InAl3PAs3 (space group Pmm2, no. 25), -2.4% strain applied along the [001] axis; DD-RSH-CAM; computed Eg^dir 1.989 eV
TlCaF3 (space group Pm-3m, no. 221); SevenNet-l3i5 (machine-learned potential); cell volume per atom 18 Å³/atom
Sc3FeSe6 (space group R-3); PBEsol; bulk modulus K 61 GPa
PbClI (space group Pnma, no. 62); optB88-vdW; computed energy band gap 2.6 eV
Cr2GaN (space group R3m), spins ferromagnetic; PBEsol; computed energy band gap 0.0 eV
VPt (space group P4/mmm, no. 123); HSE06; θD from the mean sound velocity 453.5 K
HfTaGe (space group P4/nmm, no. 129); r2SCAN; computed energy band gap 0.0 eV
Hg4SSe2Te (space group C2, no. 5); r2SCAN; relative energy E_rel (reference: P-4m2 ordering) -1.318 meV per atom
FeCo4Ga3 (space group R-3m, no. 166); r2SCAN; computed energy band gap 0.0 eV
Zr3W2 (space group I4/mmm, no. 139); OFR2; mean density of states in a window of roughly ±0.2 eV centred on EF 1.480 states/eV per atom
ScAl2BN4 (space group P2/m); LDA; computed Eg^dir 1.636 eV
Cs2AuBi (space group Cmcm, no. 63), (100)-plane biaxial strain: +1.5%; M11; computed Eg^dir 4.956 eV